trigonal GeSi2 [P-3m1, no. 164], ε_biax = +1% in the (0001) plane, all other strains zero by GW (G0W0@HSE06) → theoretical band gap E_g 1.2 eV
CdGa2Te2Se2 [C2] by PBEsol → formation energy -0.4 eV atom⁻¹
rhombohedral ZnCd2CaSe4 [R3m, no. 160], at a pressure of 1 GPa by PBEsol → volume 27 Å^3/atom
LuOs2Al2B [P4/mmm] by PBEsol (remark: doubtful) → formation energy -0.4 eV atom⁻¹